First-principles data

monoclinic CeZnB5O10 (space group P2_1/c) / r²SCAN+U / Bader volume averaged over Ce sites: 16.7 Å3 / Bader volume averaged over Zn sites: 9.5 Å3 / Bader volume averaged over B sites: 1.3 Å3 / Bader volume averaged over O sites: 12.5 Å3
triclinic CuV2Te2O10 (space group P-1) / r²SCAN+U / Bader volume averaged over Cu sites: 9.1 Å3 / Bader volume averaged over V sites: 6.5 Å3 / Bader volume averaged over Te sites: 15.9 Å3 / Bader volume averaged over O sites: 12.5 Å3
C14S4F8 (space group P21/c) / r²SCAN+rVV10 / Bader volume averaged over C sites: 8.6 Å3 / Bader volume averaged over S sites: 24.4 Å3 / Bader volume averaged over F sites: 15.3 Å3
triclinic C11H18O4 (space group P-1) / r²SCAN+rVV10 / Bader volume averaged over C sites: 7.7 Å3 / Bader volume averaged over H sites: 6.4 Å3 / Bader volume averaged over O sites: 15.7 Å3
cubic Fr2LiBiBr6 (space group Fm-3m) / r²SCAN+rVV10 / Bader volume averaged over Fr sites: 43.1 Å3 / Bader volume averaged over Li sites: 3.9 Å3 / Bader volume averaged over Bi sites: 21.2 Å3 / Bader volume averaged over Br sites: 38.8 Å3
cubic La7In (space group Fm-3m) / DFT (r2SCAN) / Bader volume averaged over La sites: 33.1 Å3 / Bader volume averaged over In sites: 41.2 Å3
tetragonal Ag2CoF6 (space group P4_2/mnm) / r²SCAN+U / Bader volume averaged over Ag sites: 17.1 Å3 / Bader volume averaged over Co sites: 7.4 Å3 / Bader volume averaged over F sites: 13.9 Å3
orthorhombic Ca2Fe2O5 (space group Pbam) / r²SCAN+U / Bader volume averaged over Ca sites: 11.6 Å3 / Bader volume averaged over Fe sites: 8.5 Å3 / Bader volume averaged over O sites: 13.4 Å3
Y5RhGa2 (space group Pbam) / DFT (r2SCAN) / Bader volume averaged over Y sites: 18.5 Å3 / Bader volume averaged over Rh sites: 37.4 Å3 / Bader volume averaged over Ga sites: 36.1 Å3
Zr3MnGa3Ge2 (space group P-62m) / DFT (r2SCAN) / Bader volume averaged over Zr sites: 15.4 Å3 / Bader volume averaged over Mn sites: 14.3 Å3 / Bader volume averaged over Ga sites: 16.3 Å3 / Bader volume averaged over Ge sites: 22.5 Å3
triclinic RbSiTe3 (space group P-1) / r²SCAN+rVV10 / Bader volume averaged over Rb sites: 30.2 Å3 / Bader volume averaged over Si sites: 15.9 Å3 / Bader volume averaged over Te sites: 45.7 Å3
orthorhombic Ti2TaSn (space group Cmcm) / DFT (r2SCAN) / Bader volume averaged over Ti sites: 11.9 Å3 / Bader volume averaged over Ta sites: 22.1 Å3 / Bader volume averaged over Sn sites: 25.5 Å3
cubic VWMo2 (space group Fm-3m) / DFT (r2SCAN) / Bader volume averaged over V sites: 10.4 Å3 / Bader volume averaged over W sites: 17.4 Å3 / Bader volume averaged over Mo sites: 16.3 Å3
triclinic RaCdP2O7 (space group P-1) / DFT (r2SCAN) / Bader volume averaged over Ra sites: 27.3 Å3 / Bader volume averaged over Cd sites: 14.8 Å3 / Bader volume averaged over P sites: 2.8 Å3 / Bader volume averaged over O sites: 15.3 Å3
monoclinic Fe2OF3 (space group C2) / r²SCAN+U / Bader volume averaged over Fe sites: 8.6 Å3 / Bader volume averaged over O sites: 13.8 Å3 / Bader volume averaged over F sites: 12.8 Å3
Pd3Se8 (space group R-3) / DFT (r2SCAN) / Bader volume averaged over Pd sites: 16.8 Å3 / Bader volume averaged over Se sites: 23.3 Å3
ScTa6Sn6 (space group P6/mmm) / DFT (r2SCAN) / Bader volume averaged over Sc sites: 13.1 Å3 / Bader volume averaged over Ta sites: 17.8 Å3 / Bader volume averaged over Sn sites: 25.3 Å3
rhombohedral La8IrPt3Te4 (space group R-3m) / r²SCAN+rVV10 / Bader volume averaged over La sites: 23.1 Å3 / Bader volume averaged over Ir sites: 34.0 Å3 / Bader volume averaged over Pt sites: 34.4 Å3 / Bader volume averaged over Te sites: 41.8 Å3
triclinic C17H6F4I2N2O (space group P-1) / r²SCAN+rVV10 / Bader volume averaged over C sites: 9.7 Å3 / Bader volume averaged over H sites: 6.6 Å3 / Bader volume averaged over O sites: 18.7 Å3 / Bader volume averaged over N sites: 15.2 Å3 / Bader volume averaged over I sites: 42.5 Å3 / Bader volume averaged over F sites: 15.3 Å3
monoclinic Sc3Ti3In2 (space group Pm) / DFT (r2SCAN) / Bader volume averaged over Sc sites: 13.4 Å3 / Bader volume averaged over Ti sites: 19.7 Å3 / Bader volume averaged over In sites: 34.0 Å3
tetragonal Ca2Ir3AuGe4 (space group P-4m2) / DFT (r2SCAN) / Bader volume averaged over Ca sites: 13.3 Å3 / Bader volume averaged over Ir sites: 24.2 Å3 / Bader volume averaged over Au sites: 22.0 Å3 / Bader volume averaged over Ge sites: 15.9 Å3
cubic PdAgZnGa (space group F-43m) / DFT (r2SCAN) / Bader volume averaged over Pd sites: 17.9 Å3 / Bader volume averaged over Ag sites: 16.6 Å3 / Bader volume averaged over Zn sites: 12.0 Å3 / Bader volume averaged over Ga sites: 13.4 Å3
Rb7NaGe8 (space group Pa-3) / DFT (r2SCAN) / Bader volume averaged over Rb sites: 33.0 Å3 / Bader volume averaged over Na sites: 10.5 Å3 / Bader volume averaged over Ge sites: 41.4 Å3
trigonal Y2Pd4InAl (space group P-3m1) / DFT (r2SCAN) / Bader volume averaged over Y sites: 15.2 Å3 / Bader volume averaged over Pd sites: 23.5 Å3 / Bader volume averaged over In sites: 19.7 Å3 / Bader volume averaged over Al sites: 11.9 Å3